Computed values

According to PBEsol, CuIn₂AsSe₂ in #119 (-1.5% equibiaxial strain in (001)) has a lowest zone-centre optic mode frequency (negative when imaginary) of 44.89 cm-1.